Simulation summary

* reaction TaCl4(O2CH)(g) + e⁻ → TaCl3(O2CH)⁺(g) + Cl⁻(g) + e⁻: ωB97M-V//ωB97X-D3(BJ) (remark: not checked against measurements) thermochemical threshold energy at 0 K 7.29 eV
* gas-phase dissociative electron attachment e⁻ + Ta(allyl)Cl4 → TaCl4⁻ + allyl: ωB97M-V//ωB97X-D3(BJ) (remark: not checked against measurements; a ground state's spin is unsure) thermochemical threshold energy at 0 K -0.08 eV
* reaction ReO2F(g) + e⁻ → ReOF⁺(g) + O⁻(g) + e⁻: r2SCAN-D4//ωB97X-D3(BJ) (remark: not checked against measurements) thermochemical threshold energy at 0 K 14.69 eV
* electron-impact dissociative attachment of LaCl3(PH3) gas forming LaCl2(PH3) and Cl⁻: PBE0-D3(BJ)//ωB97X-D3(BJ) (remark: not checked against measurements) thermochemical threshold energy at 0 K 1.82 eV
* appearance of Cl⁺ from gaseous SiClI2 under electron impact (co-products: SiI2 + 2 e⁻): B2GP-PLYP-D3(BJ)//ωB97X-D3(BJ) (remark: not checked against measurements) thermochemical threshold energy at 0 K 15.84 eV
* gas-phase ion-pair formation e⁻ + GeHMe3 → GeHMe2⁺ + CH3⁻ + e⁻: CCSD(T)//ωB97X-D3(BJ) (remark: not checked against measurements) thermochemical threshold energy at 0 K 10.16 eV
* gas-phase dissociative ionization e⁻ + TiMeF2 → TiF2⁺ + CH3 + 2 e⁻: CCSD(T)//ωB97X-D3(BJ) (remark: not checked against measurements) thermochemical threshold energy at 0 K 10.75 eV
* gas-phase ion-pair formation e⁻ + ReO2(OMe) → ReO2⁻ + OCH3⁺ (rearranged) + e⁻: r2SCAN-D4//ωB97X-D3(BJ) (remark: not checked against measurements) thermochemical threshold energy at 0 K 9.87 eV